DFT results

formula	symmetry	functional	remark	energy of mixing from Sc2ZrPt3 and Sc2ZrPd3 in the Immm structure [meV/atom]
Sc₄Zr₂Pd₅Pt	No. 12	r²SCAN	doubtful: the cell and its end members may not have kept one structure	3.797